## Pd [Fm-3m], interstitial P, under 1 bar each of PH3 and H2, if no compound forms
RPBE on rescaled r²SCAN geometries results
remark: not checked against measurements; run without spin, though r2SCAN would give the crystal moments; beyond the dilute limit, so only a formal value
log10 of the equilibrium concentration of dissolved P in atoms per host atom at 100 °C: 15.4
log10 of the equilibrium concentration of dissolved P in atoms per host atom at 400 °C: 8.7
log10 of the equilibrium concentration of dissolved P in atoms per host atom at 800 °C: 5.8